{"formula": "MoCoIr2", "sg": "#38", "xc": "r2SCAN", "volume [Å³ per atom]": 13.7}